DFT results

r2SCAN+U predicts that NiNb2O6 (nickel(II) niobate) (No. 150) (T/K = 300) has a cubic forces at classical thermal displacements percent of harmonic of 15, a four phonon percent of heat carrying phonons scattering of 8 and a tunnelling percent of conductivity of 20.
DFT (r2SCAN) gives NaTbO2 (No. 141) (T/K = 300) a cubic forces at classical thermal displacements percent of harmonic of 16, a four phonon percent of heat carrying phonons scattering of 25 and a tunnelling percent of conductivity of 5.
DFT (r2SCAN) predicts that Sc2Se3 (Immm) (at 600 K) has a cubic forces at classical thermal displacements percent of harmonic of 26, a four phonon percent of heat carrying phonons scattering of 16 and a tunnelling percent of conductivity of 6.
DFT (r2SCAN) predicts that CaInAlS4 (Cmcm) (at 600 K) has a cubic forces at classical thermal displacements percent of harmonic of 28, a four phonon percent of heat carrying phonons scattering of 29 and a tunnelling percent of conductivity of 14.
DFT (r2SCAN) predicts that Ba3Ho2Cu2PtO10 (C2/m) (at 300 K) has a cubic forces at classical thermal displacements percent of harmonic of 16, a four phonon percent of heat carrying phonons scattering of 6 and a tunnelling percent of conductivity of 8.
DFT (r2SCAN) gives Y5Ru2O12 (No. 12) (T/K = 600) a cubic forces at classical thermal displacements percent of harmonic of 20, a four phonon percent of heat carrying phonons scattering of 6 and a tunnelling percent of conductivity of 13.
DFT (r2SCAN) gives SrScRuO6 (P312) (at 300 K) a cubic forces at classical thermal displacements percent of harmonic of 18, a four phonon percent of heat carrying phonons scattering of 10 and a tunnelling percent of conductivity of 12.
DFT (r2SCAN) gives Al2S3 (R-3c) (at 300 K) a cubic forces at classical thermal displacements percent of harmonic of 15, a four phonon percent of heat carrying phonons scattering of 5 and a tunnelling percent of conductivity of 5.
DFT (r2SCAN) predicts that Ho2Te4O11 (C2/c) (at 600 K) has a cubic forces at classical thermal displacements percent of harmonic of 22, a four phonon percent of heat carrying phonons scattering of 15 and a tunnelling percent of conductivity of 37.
r2SCAN+U predicts that AgNiAlF6 (No. 163) (T/K = 300) has a cubic forces at classical thermal displacements percent of harmonic of 18, a four phonon percent of heat carrying phonons scattering of 17 and a tunnelling percent of conductivity of 14.
DFT (r2SCAN) predicts that AuP (No. 74) (T/K = 600) has a cubic forces at classical thermal displacements percent of harmonic of 23, a four phonon percent of heat carrying phonons scattering of 32 and a tunnelling percent of conductivity of 1.
DFT (r2SCAN) gives CaIn2O4 (calcium indium oxide) (No. 63) (T/K = 600) a cubic forces at classical thermal displacements percent of harmonic of 23, a four phonon percent of heat carrying phonons scattering of 21 and a tunnelling percent of conductivity of 18.
DFT (r2SCAN) predicts that SrTaO2N (strontium tantalum oxynitride) (No. 9) (T/K = 600) has a cubic forces at classical thermal displacements percent of harmonic of 20, a four phonon percent of heat carrying phonons scattering of 19 and a tunnelling percent of conductivity of 28.
r2SCAN+U gives Fe(SeO3)F (P21/c) (at 600 K) a cubic forces at classical thermal displacements percent of harmonic of 23, a four phonon percent of heat carrying phonons scattering of 19 and a tunnelling percent of conductivity of 24.
r2SCAN+rVV10 predicts that SeO2 (selenious anhydride) (No. 19) (T/K = 300) has a cubic forces at classical thermal displacements percent of harmonic of 15, a four phonon percent of heat carrying phonons scattering of 16 and a tunnelling percent of conductivity of 10.
DFT (r2SCAN) predicts that AgCuF6 (No. 149) (T/K = 600) has a cubic forces at classical thermal displacements percent of harmonic of 29, a four phonon percent of heat carrying phonons scattering of 15 and a tunnelling percent of conductivity of 9.
r2SCAN+rVV10 predicts that 4H-SnSe2 (P63mc) (at 600 K) has a cubic forces at classical thermal displacements percent of harmonic of 24, a four phonon percent of heat carrying phonons scattering of 9 and a tunnelling percent of conductivity of 3.
DFT (r2SCAN) gives Ta3Si (No. 86) (T/K = 300) a cubic forces at classical thermal displacements percent of harmonic of 11, a four phonon percent of heat carrying phonons scattering of 6 and a tunnelling percent of conductivity of 1.
DFT (r2SCAN) predicts that Gd2GeB2O8 (No. 60) (T/K = 300) has a cubic forces at classical thermal displacements percent of harmonic of 12, a four phonon percent of heat carrying phonons scattering of 4 and a tunnelling percent of conductivity of 7.
DFT (r2SCAN) predicts that Y4N2Se2S (No. 12) (T/K = 600) has a cubic forces at classical thermal displacements percent of harmonic of 21, a four phonon percent of heat carrying phonons scattering of 13 and a tunnelling percent of conductivity of 6.
DFT (r2SCAN) predicts that luzonite-type Ga0.75Al0.25As (T/K = 300) has a cubic forces at classical thermal displacements percent of harmonic of 16, a four phonon percent of heat carrying phonons scattering of 10 and a tunnelling percent of conductivity of 1.
r2SCAN+rVV10 predicts that PbO (plumbous oxide) (No. 62) (T/K = 300) has a cubic forces at classical thermal displacements percent of harmonic of 18, a four phonon percent of heat carrying phonons scattering of 14 and a tunnelling percent of conductivity of 6.
DFT (r2SCAN) gives NaTmS2 (No. 166) (T/K = 300) a cubic forces at classical thermal displacements percent of harmonic of 20, a four phonon percent of heat carrying phonons scattering of 9 and a tunnelling percent of conductivity of 2.
DFT (r2SCAN) predicts that Mg6Sn2Si (Immm) (at 300 K) has a cubic forces at classical thermal displacements percent of harmonic of 21, a four phonon percent of heat carrying phonons scattering of 5 and a tunnelling percent of conductivity of 4.